When Ga2AlAsP2 (space group C2, #5) is calculated with SevenNet-0 (machine-learned potential), the ΔEf is 0.00 eV atom⁻¹.

We ran r2SCAN on a neutral Sc vacancy (next to 8 Pd and 6 Sc) in Sc4IrPd3 (space group P4/mmm, #123) (32-atom simulation cell) and found that its density of states N(E) averaged over approximately EF ± 0.4 eV is 0.566 states/eV per atom.

When the YNiGa (010) surface (space group Pnma, #62) (8.5-Å-thick slab) is calculated with optB86b-vdW, the density of states N(E) averaged over approximately EF ± 0.2 eV is 0.711 states/eV per atom.

We ran revTPSS on the (110) surface of Cs2HfCl4Br2 (space group C2/m) (12.7 Å film) and found that its CBM depth below vacuum is 2.17 eV.

When Sr incorporated on the Gd sublattice (site 1 of 2) in cubic gadolinium oxide (sublattice concentration 1/16) is calculated with PBEsol, the net magnetic moment of the simulation cell (spin only) is 104 Bohr magnetons and the max. atomic spin moment ms is 6.829 Bohr magnetons.

We ran MS0 on YIrBi (space group P-62m, #189) and found that its density of states N(E) averaged over approximately EF ± 0.2 eV is 0.511 states/eV per atom.

When S substituting for P in SrFe2P4 (space group I4/mmm) (1 in 16) is calculated with r2SCAN, the density of states N(E) averaged over approximately EF ± 0.4 eV is 0.521 states/eV per atom.

When a sheet of C2N2H5Cl (space group Cmc21) (3 layers) is calculated with rev-vdW-DF2 (remark: doubtful), the ionization potential is 7.36 eV.

We ran AM05 on Rh2MoWO10 (space group Pmm2, #25) and found that its density of states N(E) averaged over approximately EF ± 0.4 eV is 0.361 states/eV per atom, its spin polarization near the Fermi level is 8.01 % and its max. atomic spin moment ms is 0.169 Bohr magnetons.

When a neutral Zr vacancy (site 3 of 3) in HfZr2N3 (space group P-6m2) (48-atom cell, from the pure elements) is calculated with PET-OMAD-S (machine-learned potential), the formation enthalpy is 4.76 eV.

When the HgSbP (11-20) surface (space group P3m1, #156) (7.7-Å-thick slab) is calculated with PBEsol, the specific surface energy is 0.38 J/m^2.

When Ga7As6Sb (space group Imm2, #44) is calculated with r2SCAN, the lattice constant a is 4.059 Å, the b lattice parameter is 28.39 Å and the cell length c is 5.725 Å.

We ran r2SCAN+SOC on a neutral Sb vacancy (site 6 of 6) in Ga5AlSb6 (space group Pm, #6) (24-site supercell, all Δμ = 0 relative to the elemental phases) (remark: doubtful: it includes the strain energy of another functional's geometry) and found that its formation enthalpy is 3.21 eV.

We ran r2SCAN+SOC on TiIn (space group Pmma, #51) and found that its density of states N(E) averaged over approximately EF ± 0.2 eV is 0.989 states/eV per atom.

When the (010) surface of Mn (space group Cmcm) (13.7 Å film) is calculated with optB88-vdW (remark: doubtful: it includes the strain energy of another functional's geometry), the specific surface energy is 3.35 J/m^2.

We ran PBEsol on FeCo3Pd3 (space group Imm2, #44) and found that its density of states N(E) averaged over approximately EF ± 0.2 eV is 0.835 states/eV per atom, its spin polarization near the Fermi level is -67.67 %, its G_VRH is 85.59 GPa, its E_VRH is 226.1 GPa, its max. atomic spin moment ms is 2.844 Bohr magnetons and its Poisson's ratio (Voigt–Reuss–Hill average) is 0.321.

When the (110) surface of CrFeSb4 (space group P2/m) (5.5 Å film) is calculated with PBEsol+DMFT, the max. long-lived d moment (PM state) is 1.736 Bohr magnetons and the maximum instantaneous local moment of a d shell is 2.244 Bohr magnetons.

We ran MS-PBEl on a neutral Te vacancy (site 5 of 6) in HfZrPtTe6 (space group P3m1) (36-atom cell) and found that its density of states N(E) averaged over approximately EF ± 0.4 eV is 0.318 states/eV per atom.

We ran HSE06@PBE on the (111) surface of antifluorite Mg2Ge (space group Fm-3m) (3.7 Å film) and found that its ionization potential is 3.81 eV.

When Se substituting for Cl in PbFCl-type CaHCl (space group P4/nmm) (1 in 16) is calculated with PBEsol, the net magnetic moment of the simulation cell (spin only) is 1 Bohr magnetons and the max. atomic spin moment ms is 0.470 Bohr magnetons.

When CaY2Cu2Al7 (space group R-3m, #166) is calculated with r2SCAN, the lattice constant a is 5.514 Å and the cell length c is 25.37 Å.

We ran HISS on B incorporated on the As sublattice in Cu3AsS4 (space group P-43m, #215) (sublattice concentration 1/4) and found that its density of states N(E) averaged over approximately EF ± 0.4 eV is 0.346 states/eV per atom.

When Y2Cu6Al (space group P-3m1) is calculated with PBEsol, the density of states N(E) averaged over approximately EF ± 0.4 eV is 0.504 states/eV per atom.

When Li4Sr2AsPH2 (space group Amm2, #38) is calculated with PET-OMAD-S (machine-learned potential), the bulk modulus B is 39 GPa.

We ran r2SCAN on Mn incorporated on the Cu sublattice in chalcopyrite copper indium diselenide (space group I-42d, #122) (sublattice concentration 1/8) (remark: doubtful: the moment doesn't fit the electron count, so bands are partly filled on this k-mesh) and found that its net magnetic moment of the simulation cell (spin only) is 4.831 Bohr magnetons and its max. atomic spin moment ms is 4.324 Bohr magnetons.

We ran HISS on Bi incorporated on the Hf sublattice (next to 3 N) in Hf3Zr3CN3 (space group Cm, #8) (sublattice concentration 1/9) and found that its density of states N(E) averaged over approximately EF ± 0.4 eV is 0.251 states/eV per atom.

We ran SCAN+rVV10 on the (11-20) surface of CsYbS2 (space group R-3m) (7.9 Å film) (remark: 4f levels left out) and found that its ionization potential is 4.42 eV.

When In3Ga3STe5 (space group Cm, #8) is calculated with r2SCAN+D3(BJ), the average volume per atom is 31.4 Å^3/atom.

We ran PET-OMat-S (machine-learned potential) on HfZrIr6Ge8 (space group Cm, #8) and found that its ΔEf is -0.38 eV atom⁻¹.

When Pt2CuAl (space group Pmmm, #47) is calculated with HSEsol, the density of states N(E) averaged over approximately EF ± 0.4 eV is 0.173 states/eV per atom, the G_VRH is 84.88 GPa, the E_VRH is 226.2 GPa, the Poisson's ratio (Voigt–Reuss–Hill average) is 0.333, the longitudinal wave velocity of the polycrystalline aggregate is 4.774 km s⁻¹ and the polycrystalline transverse sound velocity is 2.391 km s⁻¹.

When the (10-10) surface plane of kotulskite (palladium monotelluride) (space group P63/mmc, #194) (7.2-Å-thick slab) is calculated with HSE06 (remark: doubtful: it includes the strain energy of another functional's geometry), the specific surface energy is 0.34 J/m^2.

When the Cd4ZnSe5 (11-20) surface (space group R3m, #160) (6.3-Å-thick slab) is calculated with HSE06, the specific surface energy is 0.33 J/m^2.